First-principles data

compound, space group, functional, clamped-ion dielectric permittivity ε(∞), min. optical phonon freq. (Γ point) [1/cm], highest zone-centre phonon wavenumber with the longitudinal-optical (LO) correction [1/cm]
LaZrSbO6, P312, PBE0, 3.65, 103, 706